Calculated properties

amorphous In-Ga-Zn-O (In:Ga:Zn = 3:1:2), 36 In atoms, melt-quench model no. 1, without defects
functional: r²SCAN
remark: such values missed their lab check, which had only other elements; a learned potential made the glass
mean size of the quadrupole coupling C_Q of ¹¹⁵In (over all): 215 MHz
mean size of the quadrupole coupling C_Q of ¹¹⁵In (over the 19 bonded to 5 O): 224 MHz
mean size of the quadrupole coupling C_Q of ¹¹⁵In (over the 15 bonded to 6 O): 195 MHz

amorphous InGaZnO4 of low density (4.75 g/cm³), 24 In atoms, defect-free, quenched sample 5
functional: r2SCAN with semicore states
remark: such values missed their lab check, which had only other elements; a learned potential made the glass
mean size of the quadrupole coupling C_Q of ¹¹⁵In (over all): 253 MHz
mean size of the quadrupole coupling C_Q of ¹¹⁵In (over the 21 bonded to 5 O): 253 MHz
mean size of the quadrupole coupling C_Q of ¹¹⁵In (over the 3 bonded to 6 O): 252 MHz